Pt(001)/P4mm-PbTiO3(001)/Pt(001) junction in short circuit, 17 cation planes thick, ending in PbO, fcc Pt strained to fit the film, abrupt single-domain model, with Sr in place of all the outermost cations at its top interface, polarized away from the top interface by PBEsol on r²SCAN+rVV10 geometries (remark: not checked against measurements) -> out-of-plane electric field in the film (negative when opposite to the polarization) -1.8 MV/cm
adsorbate-free wurtzite-type ZnO(10-10), Hf atom (in Cl3Hf; bonded to 3 Cl, and to 2 O of the surface) of the adsorbed product of the step HfCl4 → HfCl3* + Cl*, surface coverage 0.75 nm⁻² by r²SCAN ΔSCF on r²SCAN+rVV10 geometries (remark: its lab check passed, but had no case like this; its calibration, in a metal, may not carry over; the product may have lower forms; less sure, as electrons probably drifted into a level that the hole pulls down; less sure for a transition metal in a compound) -> Hf 4f7/2 BE (vs. E_vac of the adsorbate-free surface, one-point calibration to experiment) 22.64 eV
bare NiAl(110) surface, O atom (bonded to H and O, and to Al of the surface) of intact adsorbed H2O2, surface coverage 1.08 nm⁻² by r²SCAN on r²SCAN+rVV10 geometries (remark: at best metastable, as a reacted form is lower) -> Bader charge on O in the ground state -0.84 e, O Bader charge (core-hole state, incl. hole charge) -0.70 e, adsorbate's uptake of Bader electrons in response to core ionisation (overstates the charge transfer) 0.80
free-standing θ-Al2O3(001) slab (C2/m) with 6 cation layers, 2 HCl adsorbed per side per 34 Å², (2×1) surface unit cell, indices of the 11.8 × 2.9 × 5.6 Å bulk cell by r²SCAN+rVV10 (remark: not checked against measurements) -> surface formation energy (mean of both faces, relative to the crystal and free HCl at 0 K) 0.1 J m⁻², total energy referenced to the bulk alpha phase (corundum structure, R-3c) and isolated HCl molecules (T = 0 K) 87.0 meV per cation, energy of the crystal that it was cut from relative to the bulk α (corundum, R-3c) phase 76.9 meV per cation, ΔE_ads per HCl vs. the bare slab (exothermic if negative) -2.848 eV
gas-phase reaction Bi(vinyl)Cl2 → BiCl2 + vinyl by a collision-limit estimate on r²SCAN-D4//PBE0-D3(BJ) (remark: not checked against measurements) -> log10 of the upper limit to the high-pressure-limit rate constant (s⁻¹) at 200 °C -5.1, log10 of the upper limit to the high-pressure-limit rate constant (s⁻¹) at 300 °C -1.0, log10 of the upper limit to the high-pressure-limit rate constant (s⁻¹) at 400 °C 2.0
O vacancy near the interface of m-HfO2(001) on a-SiO2, 6.0 Å into the amorphous SiO2 from interface 1, total charge 0, reaction: Si-Si + a free H atom → Si• + H-Si, or a bridge of H by HISS (remark: one path at one site in one model; not checked against measurements) -> forward activation energy 0.08 eV, activation energy of the reverse reaction 0.65 eV, reaction energy -0.57 eV
V_O with added S near the a-Al2O3/a-InGaZnO4 interface, at a depth of 5.1 Å in amorphous Al2O3 from interface 1 by DFT (r2SCAN) (remark: one site in one model; a nearby site is lower; a lower state of another sort isn't counted; a lower structure may be missing; not checked against measurements) -> passivation reaction energy (negative if exothermic) exchanging atoms with orthorhombic S8 (Fermi level at mid-gap of amorphous InGaZnO4) 0.89 eV, ΔE_rxn for passivation from H2S releasing H2 (exothermic negative), at mid-gap EF of amorphous InGaZnO4 1.17 eV
unsupported 2-cation-layer ZrO2 (001) slab cleaved from the tetragonal P42/nmc phase, hkl in the 3.6 × 3.6 × 5.2 Å cell setting, 2 H2O/26 Å² adsorbed on each face by r²SCAN+rVV10 (remark: not checked against measurements; the film left that phase as it relaxed, and what it became depends on the search; sensitive to the arrangement of H; the k-mesh can miss a band edge) -> ionization energy averaged over both surfaces 5.79 eV, mean electron affinity of the two faces 1.06 eV, calculated electronic band gap (counting any surface states) 4.7 eV
HfO2 (P21/c, no. 14), monoclinic baddeleyite phase, a < b < c, β = 100°, [010] tension, all other stress components relaxed by RPBE (remark: the same calculation in r2SCAN missed its lab check) -> theoretical tensile strength, taken at the first true-stress peak 16.6 GPa
α-quartz SiO2 (P3221, no. 154), carbon-copper pair (C_Si–Cu_i), charge-state-specific ground-state geometry by DFT (r2SCAN) (remark: the supercell may bias an open shell's anisotropy; not checked against measurements) -> strain derivative of the formation energy in charge state 0 under tensile biaxial strain in the (001) plane -196 meV/%, strain derivative of the defect formation energy for uniaxial stress along [100] (tensile strain positive), charge state 0, minimum over defect orientations -96 meV/%, dE_f/dε for uniaxial stress ∥ [100] (ε > 0 in tension, q = 0, max. over orientations) -54 meV/%
amorphous Si40O70 cell representing SiOₓ at x = 1.75, reaction Si-O + H2O → Si-OH + H-O of one molecule with one Si-O bond, minimum encountered when sampling such bonds by PBE0-D3(BJ) on r²SCAN+rVV10 geometries (remark: the same calculation in r2SCAN+rVV10 missed its lab check on reaction energies; the glass is a bond-switching model) -> net reaction energy E_rxn (reference: molecule in vacuum and empty glass matrix, negative values favorable) -0.62 eV
splitting of adsorbed H2 into 2 adsorbed hydrogen atoms on the iridium (111) surface carrying 1.9 CH2CHCH2 species per square nanometer, periodic surface cell of 1.03 square nanometres by harmonic transition-state theory on RPBE//rev-vdW-DF2 (remark: the saddle is mainly another motion than the bond's breaking) -> log10(k1/s⁻¹), forward step, T = 200 °C 9.0, log10(k1/s⁻¹), forward step, T = 300 °C 9.5, log10(k1/s⁻¹), forward step, T = 400 °C 9.8, log10 of the reverse rate constant in s⁻¹ at 300 °C, per site at unit coverages 5.8, log₁₀ of the reaction probability per gas-surface collision at 300 °C, without blocking by the layer -3.7
gas-phase dissociative ionization e⁻ + InBr3(NCMe) → InBr2(NCMe) + Br⁺ + 2 e⁻, NCMe: acetonitrile by r²SCAN-D4//ωB97X-D3(BJ) (remark: not checked against measurements) -> thermochemical threshold Eth(0 K) 15.19 eV
adsorbed SiH3 on the (111) surface of copper, periodic surface cell of 0.9 square nanometres by rev-vdW-DF2 -> mean formation energy per adsorbate at 1.1 per nm², against SiH4(g) and H2(g) -0.54 eV, mean formation energy per adsorbate at 2.2 per nm², against SiH4(g) and H2(g) -0.55 eV, mean formation energy per adsorbate at 3.3 per nm², against SiH4(g) and H2(g) -0.57 eV, mean formation energy per adsorbate at 4.4 per nm², against SiH4(g) and H2(g) -0.59 eV, mean formation energy per adsorbate at 5.5 per nm², against SiH4(g) and H2(g) -0.55 eV, mean formation energy per adsorbate at 6.7 per nm², against SiH4(g) and H2(g) -0.41 eV
wurtzite GaN with 33.3% Lu on the cation sublattice, (0001) film, -2% biaxial strain, one Ga32Lu16N48 SQS by r²SCAN+rVV10 -> mass per unit volume 7.833 g/cm3, effective IR-active phonon frequency for E ⊥ c 529 1/cm, effective polar phonon frequency for E ∥ c 475 1/cm
single N-for-O substitution in amorphous-phase In2O3, on the site of a host O formerly bound to In (2.10 Å), In (2.18 Å), In (2.21 Å) and In (2.22 Å) by HSE06 (relaxed in HSE06) (remark: a learned potential made the glass; not checked against measurements, and a related check on crystals missed; one site in one model) -> ΔE_rxn of O vacancy filling (½N2 reference, charge +2 → -1, EF = EC, negative when favored) 2.45 eV